Computed values

crystal	case	functional	remark	¹⁷O QCC (C_Q) [MHz]	asymmetry η_Q of the quadrupole coupling tensor
amorphous InGaZnO4	O atom (bonded to 2 In and 1 Ga; 3.28 Å from the defect) at an O vacancy (charge 0; the missing O was bonded to 2 In and 1 Zn; nearest metals In at 1.7 Å, In at 2.0 Å, Zn at 2.6 Å, Ga at 3.4 Å and Ga at 3.7 Å)	r2SCAN	such values missed their lab check; a learned potential made the glass	4.25	0.48